DFT results

Crystal	Symmetry	Case	Theory	Remark	Transverse orbital magnetoresistance Δρ/ρ at Bλ = 100 T nm (averaged over three axes) [%]	Transverse orbital magnetoresistance Δρ/ρ at Bλ = 1000 T nm (averaged over three axes) [%]	Relative resistivity change from orbital motion in a longitudinal magnetic field, averaged over three axes at Bℓ = 100 T nm [%]	Relative resistivity change from orbital motion in a longitudinal magnetic field, averaged over three axes at Bℓ = 1000 T nm [%]
Hg7 Rb2	P3̄m1, no. 164	r2SCAN-optimized geometry	r2SCAN + Boltzmann transport with a constant mean free path	not checked against measurements	2.9	69	1.2	22
ZrAl3-type MgPd₃	-	r2SCAN-optimized geometry	LAK + Boltzmann transport with a constant mean free path	not checked against measurements	2.6	55	1.0	17
As7 Re3	Im3̄m, no. 229	r2SCAN-optimized geometry	r2SCAN + Boltzmann transport with a constant mean free path	not checked against measurements	4.5	110	1.8	25
C16 copper dialuminide	-	r2SCAN-optimized geometry	PBEsol + Boltzmann transport with a constant mean free path	not checked against measurements	2.5	53	1.9	31
Zr2Rh	I4/mcm	r2SCAN structure	LAK + Boltzmann transport with a constant mean free path	not checked against measurements; the lattice has imaginary phonons at 295 K in one or more functionals	2.0	54	0.94	19
AuTe2I	Pmma	r2SCAN structure, axes b < c < a	PBEsol + Boltzmann transport with a constant mean free path	not checked against measurements; without dispersion, so weakly bound layers or chains may lie too far apart; its Fermi surface is small, so slight doping could change this greatly	2.4	140	0.24	2.8
Ge3 Zr5	P6₃/mcm, no. 193	r2SCAN-optimized geometry	r2SCAN + Boltzmann transport with a constant mean free path	not checked against measurements	1.8	42	0.71	13
C4 Os1 Sc3	Immm, no. 71	structure optimized with r2SCAN, axes chosen so that c > b > a	PBEsol + Boltzmann transport with a constant mean free path	not checked against measurements	0.92	37	0.33	6.4
In3Te4	R-3m	r2SCAN structure	LAK + Boltzmann transport with a constant mean free path	not checked against measurements; without dispersion, so weakly bound layers or chains may lie too far apart	0.96	63	0.13	5.2
Ca2 In1	Pnma, no. 62	structure optimized with r2SCAN, axes chosen so that c > a > b	PBEsol + Boltzmann transport with a constant mean free path	not checked against measurements	3.6	93	1.6	27
Ba1 Ge3 Ir1	I4mm, no. 107	r2SCAN-optimized geometry	r2SCAN + Boltzmann transport with a constant mean free path	not checked against measurements	0.61	27	0.27	9.4
La2 Mg1 Ni2	P4/mbm, no. 127	r2SCAN-optimized geometry	PBEsol + Boltzmann transport with a constant mean free path	not checked against measurements	2.2	46	1.4	27